Simulation summary

crystal & symmetry & system & method & remark & result \\
\hline
low-density non-crystalline InGaZnO4 (mass density 5.53 g/cm³) & - & O atom (bonded to 1 In and 2 Ga; 2.93 Å from the defect) at an O vacancy (charge +2; the missing O was bonded to 3 In; nearest metals In at 2.3 Å, In at 2.4 Å, In at 3.0 Å, Ga at 3.5 Å and In at 3.6 Å) & LAK on r2SCAN geometries & such values missed their lab check; a learned potential made the glass; includes a lasting rearrangement of the glass & electric quadrupole coupling constant C_Q of the O-17 nucleus 4.34 MHz \\
alpha-quartz silica & P3_221 & substitutional iridium impurity at the silicon site, charge +2, spin 1/2, about C2 symmetry, nucleus: Si with 4 O at 1.58 to 1.74 Å, 3.23 Å from the atom with the most spin, mean of 2 alike & HSE06 & the isotropic part lacks core polarization & ²⁹Si Fermi contact term 1.66 MHz; anisotropic HF interaction constant b for ²⁹Si (defined by A∥ = a + 2b) -0.43 MHz \\
normal spinel magnesium aluminate & - & fluorine in an interstitial position & HSE06 & a lower state may be missing; the host's gap may be too narrow; the guest may have taken a host atom's site; this method missed its lab check & transition level ε(+/−) measured from the VBM 2.75 eV; transition level ε(+/−) measured down from the CBM 4.43 eV \\
gas-phase dissociative electron attachment e⁻ + BMe2I → BMeI + CH3⁻ & - & - & CCSD(T)//ωB97X-D3(BJ) & not checked against measurements & thermochemical threshold Eth(0 K) 4.34 eV \\
originally adsorbate-free amorphous HfO2 following an uptake of 10.0 HCl per nm² & - & surface area of 1.20 nm² per cell & r2SCAN+rVV10 & a rebuilt layer, which a real surface needn't reach; one patch of a glass that a learned potential made & mean net atomic charge (Bader) before modification, surface O that gains 1 added H neighbors -1.34 e; post-modification mean Bader charge of surface O bound to 1 added H -1.32 e; average backbond length to Hf before the modification for surface O bound to 1 of the added H (intact backbonds only) 2.122 Å; mean bond distance from surface O carrying 1 added H to its back-bonded Hf neighbors, intact bonds, after modification 2.247 Å \\
β-Si3N4(0001) (NH2: 6.0 nm⁻², NH: 6.0 nm⁻²) & - & band of the Si-I stretch of I bonded to Si (mixed with the skeletal bend at SiH2 bonded to I and N; one mode per cell) at the reacting site after the step N-H* + SiH2I2 → N-SiH2I* + HI, in-plane cell area of 1.5 nm² & r2SCAN+rVV10 & the product may have lower forms; less sure, as it couples to atoms that were held & relative contribution of the named vibration to the band 56 % \\
NH adsorbed on Ni(111) & - & in-plane cell area 0.85 nm² & rev-vdW-DF2 & - & surface work function at 1.2 adsorbates/nm² 4.99 eV; mean net charge per adsorbate from Bader analysis, coverage 1.2 per nm² -0.61 e; surface work function at 4.7 adsorbates/nm² 3.99 eV; mean net charge per adsorbate from Bader analysis, coverage 4.7 per nm² -0.63 e; surface work function at 7.1 adsorbates/nm² 3.40 eV; mean net charge per adsorbate from Bader analysis, coverage 7.1 per nm² -0.62 e \\
Sn in place of one Si atom in the top plane of the Si-terminated CoSi2(111) surface & - & - & BEEF-vdW on rescaled rev-vdW-DF2 geometries & the same calculation in rev-vdW-DF2 missed its lab check on pure metals; the thin clean slab is slightly more stable with its upper planes slid & ΔE_sub for host + α-Sn(s) → Sn-substituted host + Si(s) -0.10 eV; energy of the impurity at this site relative to the same kind of site 6.1 Å deep (negative means more stable here) -1.90 eV \\